## rhombohedral Cd$_3$ZnSeTe$_3$ (R3m), biaxially strained by -2.25% in the (10-10) plane
DFT (PBEsol) results
remark: without LO-TO splitting
highest phonon wavenumber at q = 0 (without LO–TO splitting): 220 cm^-1

## D019 Mg$_3$Y
r2SCAN meta-GGA results
ab-plane electron-phonon resistivity at 300 K: 30.27 uOhm cm
phonon-limited resistivity along the c axis at 300 K: 33.00 uOhm cm
electron-phonon coupling parameter: 0.363
electron mean free path λ (300 K): 5.725 nm